Calculated properties

A (011̄8) slab of Hf₂CaN₂ (space group #166) was studied in DFT (r2SCAN), where its work function Φ equals 2.9 eV.

Within DFT (r2SCAN), TcLi₄₇O₂₃N (space group #6) (remark: the magnetic order is undecided) is found to have a largest atom-resolved magnetic moment of 0.29 Bohr magnetons and a net magnetization of 0.02 T.